First-principles data

r²SCAN+D3(BJ) gives the (110) surface of zinc-blende AlAs (F-43m) (14.1 Å film) an electron affinity of 4.39 eV. Experiment gives AlAs (zincblende, F-43m) an electron affinity of 3.5 eV (298 K).

DFT (r2SCAN) gives the (11-20) surface of Ga2CO (R3m) (4.9 Å film) an electron affinity of 4.82 eV.

DFT (LDA) gives rhombohedral Al5P4As (11-20) (R3m) (7.8 Å film) an electron affinity of 4.60 eV.

DFT-PBE gives a 2D slab of MoO2Br2 an electron affinity of 5.47 eV.